First-principles data

Crystal; Functional; Remark; Electrons gained by the electrode per interface area (QTAIM/Bader) [per nm²]
stack of monoclinic HfO2(010) between Mo(110) electrodes with 5.6 more O per nm²; LAK; one small model of the interface; -7.38
Ru(0001)/a-SiO2/Ru(0001) MIM stack with an additional O areal density of 1.1 nm⁻²; DFT (PBEsol); one small model of the interface; -1.44